Simulation summary

the gas-phase dissociative ionization e⁻ + Hf(NH2)3(NMe2) → Hf(NH2)3 + NMe2⁺ (rearranged) + 2 e⁻
functional: B2GP-PLYP-D3(BJ)//ωB97X-D3(BJ)
remark: not checked against measurements
minimum energy thermochemically required for the reaction at 0 K: 9.87 eV